Calculations on ZnS2O7 (space group P21/c) with r2SCAN yield a total magnetic moment per atom of 0.0 μ_B/atom.
With r²SCANh, we obtain for radium lanthanum tantalum oxide (Ra₂LaTaO₆) (space group No. 87) a total magnetic moment per atom of 0.0 μ_B/atom.
Calculations on sodium lanthanum zinc oxide (NaLa₃ZnO₆) (space group No. 167) with DD-r²SCANH with spin-orbit coupling yield a DD-r2SCANH minimum direct gap minus fundamental gap of 0.02 eV.
Calculations on Rb2SnO3 (space group Cmc21) with PBE yield a ρ_calc of 4.66 g cm⁻³, an energy relative to the most stable decomposition products of -41 meV per atom and an E_coh of 3.91 eV/atom.
With r²SCAN+rVV10, we obtain for MgLi₂SiSe₄ (space group No. 7) a ρ_calc of 3.38 g cm⁻³, an energy relative to the most stable decomposition products of -15 meV per atom and an E_coh of 3.71 eV/atom.
Calculations on KPdCrF6 (space group R-3m) with r²SCAN+U yield a formation energy of -2.5 eV/atom.
Calculations on LuCsOF₂ (space group No. 123) with r²SCAN+rVV10 yield a V/N of 17 A^3/atom.
With r²SCAN+U, we obtain for YScF6 (space group Fm-3m) a V/N of 18 A^3/atom.
With r²SCAN+rVV10, we obtain for SnCsBrCl₂ perovskite (space group No. 123) a formation energy of -1.6 eV/atom.
Calculations on Rb2SrGe4 (space group R3m) with HSE06 yield a calculated Eg (direct) of 1.66 eV, a ρ_calc of 4.04 g cm⁻³ and an energy relative to the most stable decomposition products of 56 meV per atom.
With AFQMC on cohesion (against r²SCAN), we obtain for CdPbTeO₆ (space group No. 149) a ΔE_coh (AFQMC − DFT) of 0.05 eV/atom.
Calculations on thorium tantalum vanadium nitride (Th₂TaVN₆) (space group No. 14) with r2SCAN yield a total magnetic moment per atom of 0.0 μ_B/atom.